DFT results

According to DFT-r2SCAN, La3O2NSe (R3m) (temperature: 300) has a share of the heat-carrying phonons' scattering that is by four-phonon collisions at 300 K by the Boltzmann equation in r2SCAN of 7 % and a free path beyond which half of the heat is carried at 300 K by the Boltzmann equation in r2SCAN of 31.0 nm. At the DFT-r2SCAN level, Cs3CuTiSe4 (P2/c) (temperature: 300) shows a share of the heat-carrying phonons' scattering that is by four-phonon collisions at 300 K by the Boltzmann equation in r2SCAN of 16 % and a free path beyond which half of the heat is carried at 300 K by the Boltzmann equation in r2SCAN of 4.8 nm. At the r2SCAN+D4 level, NbOI2 (Pmn21) (temperature: 300) shows a share of the heat-carrying phonons' scattering that is by four-phonon collisions at 300 K by the Boltzmann equation in r2SCAN of 11 % and a free path beyond which half of the heat is carried at 300 K by the Boltzmann equation in r2SCAN of 41.7 nm. At the DFT-r2SCAN level, AuBiAs6P8 (Pnma) (temperature: 300) shows a share of the heat-carrying phonons' scattering that is by four-phonon collisions at 300 K by the Boltzmann equation in r2SCAN of 15 % and a free path beyond which half of the heat is carried at 300 K by the Boltzmann equation in r2SCAN of 5.6 nm. At the DFT-r2SCAN level, rhombohedral barium titanate (R3m) (temperature: 300) shows a share of the heat-carrying phonons' scattering that is by four-phonon collisions at 300 K by the Boltzmann equation in r2SCAN of 6 % and a free path beyond which half of the heat is carried at 300 K by the Boltzmann equation in r2SCAN of 30.1 nm. According to DFT-r2SCAN, Ba2(CN2)Br2 (C2/m) (temperature: 300) has a share of the heat-carrying phonons' scattering that is by four-phonon collisions at 300 K by the Boltzmann equation in r2SCAN of 17 % and a free path beyond which half of the heat is carried at 300 K by the Boltzmann equation in r2SCAN of 20.1 nm. At the r2SCAN+rVV10 level, ordered Rb0.5K0.5Te (P6_3/mmc) (temperature: 300) shows a share of the heat-carrying phonons' scattering that is by four-phonon collisions at 300 K by the Boltzmann equation in r2SCAN of 17 % and a free path beyond which half of the heat is carried at 300 K by the Boltzmann equation in r2SCAN of 9.0 nm. At the DFT-r2SCAN level, Ra2TiO4 (C2/m) (temperature: 300) shows a share of the heat-carrying phonons' scattering that is by four-phonon collisions at 300 K by the Boltzmann equation in r2SCAN of 19 % and a free path beyond which half of the heat is carried at 300 K by the Boltzmann equation in r2SCAN of 9.9 nm. At the DFT-r2SCAN level, rhombohedral perovskite lanthanum aluminate (temperature: 300) shows a share of the heat-carrying phonons' scattering that is by four-phonon collisions at 300 K by the Boltzmann equation in r2SCAN of 10 % and a free path beyond which half of the heat is carried at 300 K by the Boltzmann equation in r2SCAN of 4.2 nm. At the DFT-r2SCAN level, rhodium(III) sulfide (R-3c) (temperature: 300) shows a share of the heat-carrying phonons' scattering that is by four-phonon collisions at 300 K by the Boltzmann equation in r2SCAN of 2 % and a free path beyond which half of the heat is carried at 300 K by the Boltzmann equation in r2SCAN of 120.0 nm. At the DFT-r2SCAN level, niobium dioxide (P2_1/c) (temperature: 300) shows a share of the heat-carrying phonons' scattering that is by four-phonon collisions at 300 K by the Boltzmann equation in r2SCAN of 3 % and a free path beyond which half of the heat is carried at 300 K by the Boltzmann equation in r2SCAN of 26.7 nm. At the r2SCAN+rVV10 level, actinium chloride (P6_3/m) shows a share of the heat-carrying phonons' scattering that is by four-phonon collisions at 300 K by the Boltzmann equation in r2SCAN of 5 % and a lattice thermal conductivity in its best direction at 300 K by the Boltzmann equation in r2SCAN of 3.91 W/(m K). At the DFT-r2SCAN level, PbTeS3 (P212121) (temperature: 300) shows a share of the heat-carrying phonons' scattering that is by four-phonon collisions at 300 K by the Boltzmann equation in r2SCAN of 17 % and a free path beyond which half of the heat is carried at 300 K by the Boltzmann equation in r2SCAN of 3.9 nm. According to DFT-r2SCAN, ordered CsK0.5Li1.5Sb (R3m) (temperature: 300) has a share of the heat-carrying phonons' scattering that is by four-phonon collisions at 300 K by the Boltzmann equation in r2SCAN of 19 % and a free path beyond which half of the heat is carried at 300 K by the Boltzmann equation in r2SCAN of 1.9 nm.